Simulation summary

[r2SCAN] amorphous In-Ga-Zn oxide (In:Ga:Zn = 1:1:4), O atom (neighbours Zn at 1.92 Å (which has 4 O), Zn at 1.97 Å (4 O), In at 2.09 Å (4 O), In at 2.34 Å (6 O); 2.88 Å from the defect) at an O vacancy holding one H (charge +1; as H on metal; the missing O was bonded to 1 In, 1 Ga and 2 Zn; nearest metals Ga at 1.9 Å, Zn at 2.0 Å, In at 2.5 Å, Zn at 2.6 Å and Zn at 3.3 Å) (remark: such values missed their lab check; a learned potential made the glass): quadrupole coupling C_Q of ¹⁷O = 4.42 MHz, field-gradient asymmetry η = 0.28
[HSE06 on r²SCAN geometries] amorphous InGaZnO4, O atom (bonded to 2 Ga and 1 Zn; 2.56 Å from the defect) at interstitial H (charge -1; as H on metal; nearest metals Ga at 1.7 Å, Zn at 1.7 Å, Ga at 3.0 Å, In at 3.3 Å and Ga at 3.4 Å) (remark: such values missed their lab check; a learned potential made the glass; the structure isn't a minimum in HSE06; usually not the lowest form at this charge): quadrupole coupling C_Q of ¹⁷O = 5.41 MHz
[LAK on r²SCAN geometries] amorphous In-Ga-Zn oxide (In:Ga:Zn = 4:2:3), O atom (bonded to 3 In; 2.63 Å from the defect) at an O vacancy holding one H (charge +1; as H on metal; the missing O was bonded to 1 In, 1 Ga and 1 Zn; nearest metals Ga at 1.8 Å, In at 2.1 Å, Zn at 2.4 Å, In at 3.2 Å and Zn at 3.3 Å) (remark: such values missed their lab check; a learned potential made the glass): quadrupole coupling C_Q of ¹⁷O = 4.38 MHz
[HSE06 on r²SCAN geometries] amorphous multicomponent oxide with In, Ga and Zn cations in a mole ratio of 3:2:1, O atom (bonded to 2 In, 1 Ga and 1 Zn at 1.90 to 2.20 Å), defect-free, melt-quenched sample 2 (remark: such values missed their lab check; a learned potential made the glass): quadrupole coupling C_Q of ¹⁷O = 1.60 MHz